Within DFT-r2SCAN, Y₄Pd₃Ge (space group Pmm2, No. 25) is found to have a formation energy per atom of -0.9 eV/atom.

Within r²SCAN+rVV10, Hg₂SiTe₄ (space group I-42m, No. 121) is found to have a calculated direct band gap of 1.07 eV and a calculated band gap with SOC of 0.81 eV.